r2SCAN+rVV10 run on tetragonal BaMnFeAs2 (No. 119) (remark: doubtful: the run may have ended in a false, metastable or unconverged electronic or spin state) finished: density of states within about 0.4 eV of the Fermi energy = 0.657 states/eV per atom, spin polarization around the Fermi energy = -27.04 %
DFT-PBEsol run on rhombohedral Hf4NbC4N (No. 166) finished: density of states within about 0.4 eV of the Fermi energy = 0.230 states/eV per atom
SOGGA run on L12 Fe3Ga, molybdenum-on-gallium substitution (Mo_Ga), site fraction 1/8 (remark: doubtful) finished: density of states within about 0.4 eV of the Fermi energy = 0.778 states/eV per atom, spin polarization around the Fermi energy = -25.58 %, cell spin magnetic moment = 51.41 Bohr magnetons, maximum local spin moment = 2.263 Bohr magnetons
DFT-r2SCAN run on tetragonal ordered Mg2.5Zn0.5Ga2 (No. 123), neutral zinc-site vacancy (V_Zn), 40 atoms per supercell finished: density of states within about 0.4 eV of the Fermi energy = 0.334 states/eV per atom
DFT-r2SCAN run on monoclinic HfGe2 (No. 15), zirconium-on-hafnium substitution (Zr_Hf), site fraction 1/10 finished: density of states within about 0.4 eV of the Fermi energy = 0.269 states/eV per atom
DFT-r2SCAN run on tetragonal CoIrIn4 (No. 97) finished: density of states within about 0.4 eV of the Fermi energy = 0.533 states/eV per atom
DFT-HSE06 run on tetragonal Sr3YZn4 (No. 123) finished: density of states within about 0.4 eV of the Fermi energy = 0.567 states/eV per atom
OFR2 run on CaPtGa6 (P4/mmm), Pd substituting for Pt, 1 in 4 finished: density of states within about 0.4 eV of the Fermi energy = 0.288 states/eV per atom